{"formula": "Rb2ZnAsH", "sg": "P21/m", "xc": "BEEF-vdW", "remark": "doubtful", "hole mass (harmonic mean over directions) [m_e]": 1.964}
{"formula": "Ag4C4N4TeS3", "sg": "Pm", "xc": "PBEsol", "hole mass (harmonic mean over directions) [m_e]": 0.579, "energy of mixing from AgCNS and AgCNTe in the Pnnm structure [meV/atom]": 10.04}
{"formula": "ZrSnSSe₃", "sg": "#6", "case": "two-dimensional (2D) nanosheet, 2-layer", "xc": "LDA", "hole mass (harmonic mean over directions) [m_e]": 0.257}
{"formula": "Cd₄ZnSeTe₄", "sg": "#8", "xc": "LDA", "hole mass (harmonic mean over directions) [m_e]": 0.110}